DFT results

Formula	Functional	lg(k<sub>f</sub>/s⁻¹) at 200 °C, site-normalised, unit coverages	lg(k<sub>f</sub>/s⁻¹) at 300 °C, site-normalised, unit coverages	lg(k<sub>f</sub>/s⁻¹) at 400 °C, site-normalised, unit coverages	Common logarithm of the rate constant of the back reaction in s⁻¹ per site, at 300 °C and unit coverages
elementary step CH<sub>2</sub>C(C)CH* + O* → CH<sub>2</sub>C(C)C* + OH* on Ru(0001)	harmonic transition-state theory on RPBE//rev-vdW-DF2	-5.8	-2.4	0.0	5.6